Computed values

Mg₂Ge₃O₈(210) (space group P4₃32) / r2SCAN / surface energy 1.33 J m⁻²